When Ni2PdCuSn4 [P-3m1, #164] is calculated with DFT-LDA, the mean density of states in a window of roughly ±0.2 eV centred on E_F is 0.500 states/eV per atom. When Hf5Ru3 [P4/mmm, #123] is calculated with HSE, the mean density of states in a window of roughly ±0.2 eV centred on E_F is 0.486 states/eV per atom, the Voigt–Reuss–Hill shear modulus is 95.72 GPa, the E_VRH is 242.4 GPa, the stiffness matrix element C11 is 355.9 GPa, the stiffness matrix element C12 is 83.54 GPa and the stiffness matrix element C13 is 99.31 GPa. When Si3Sn [Fm-3m] is calculated with r²SCAN-L, the V/N is 18 A^3/atom. We ran EV93 on Ta8Nb2Pd [C2/m, #12] (uniaxial strain ε = -0.8% along [010]) and found that its theoretical band gap E_g is 0.0 eV. When HfTaV2O6 [R3, #146] is calculated with WC (remark: not the ground state), the magnetic moment is 0.5 μ_B/atom. When La6P2SbAs3 [Cm] is calculated with PET-OMat-S (machine-learned potential), the lowest Γ-point phonon frequency excluding acoustic modes (imaginary reported as negative) is 72.28 cm⁻¹. When Zr2Ti2S7Se [Cm, #8] (at 4 gigapascals) is calculated with GGA-PBEsol, the V/N is 19 A^3/atom. When LuAgS2 [I41md] (at 3 GPa) is calculated with SCAN, the effective mass of electrons is 0.28 m_0. We ran HSE on Mo3Rh2Cu3 [R32, #155] and found that its stiffness matrix element C33 is 341.4 GPa, its stiffness matrix element C44 is 69.58 GPa, its Poisson's ratio from the Hill-averaged bulk and shear moduli is 0.335, its polycrystalline P-wave velocity is 5.638 km s⁻¹, its isotropic aggregate V_S is 2.811 km s⁻¹ and its elastic Debye temperature θ_D is 391.4 K. We ran PET-OMAD-S (machine-learned potential) on Au2InSb2 [P63/mmc, #194] (remark: without LO-TO splitting) and found that its highest-frequency Γ mode without LO–TO splitting is 150 cm⁻¹. When NbAuAl [P63/mmc, #194] is calculated with PET-MAD-S 1.6 (machine-learned potential) (remark: without LO-TO splitting), the highest-frequency Γ mode without LO–TO splitting is 319 cm⁻¹. When Cd6Zn2Se5Te3 [P3m1, #156] (strained +2.25% in shear between [0001] and [1-100]) is calculated with GGA-PBEsol (remark: doubtful: the gap is so narrow that the bands may be crossed or inverted), the theoretical band gap E_g is 0.0 eV. When Li2InAlSSe3 [P1, #1] is calculated with r²SCAN, the theoretical band gap E_g is 2.9 eV. When NaAlSe2 [I-42d, #122] (uniaxial strain ε = -1.6% along [110]) is calculated with DD-PBE0, the theoretical band gap E_g is 4.3 eV. We ran HSE on zircon ScVO4 (biaxially strained by +1% in the (001) plane) and found that its lattice strain perpendicular to the (001) planes is -0.666 %. We ran HSE06+D3 on AlGaTe2 [Cm] (+3% biaxial strain in the (001) plane, other dimensions held) and found that its average nearest-neighbor distance is 2.582 Å, its d_min(Ga–first shell) is 2.482 Å and its maximum distance from Ga to its first-shell neighbors is 2.743 Å.